Computed values

Crystal	Symmetry	System	Functional	Remark	Result
2H-SnS2	No. 164	-	PET-MAD-S 1.6+D3(BJ) (machine-learned potential)	-	volume per atom 22.9 Å^3/atom
GaAlAsSb	No. 156	-	DFT-PBE	doubtful	elastic modulus C44 25.93 GPa; VRH Poisson's ratio 0.273; calculated Vickers hardness (empirical relation) 4.232 GPa; speed of sound (longitudinal, polycrystalline) 4.460 km s⁻¹; transverse elastic wave velocity in the polycrystal 2.493 km s⁻¹; Debye temperature from elastic constants 275.4 K
PdAu3Cu	P3m1	-	optB88-vdW	-	DOS near EF (about ±0.2 eV) 0.338 states/eV per atom
MoNbSe4	No. 187	at 4 GPa	DFT-PBEsol	-	DOS near EF (about ±0.2 eV) 0.433 states/eV per atom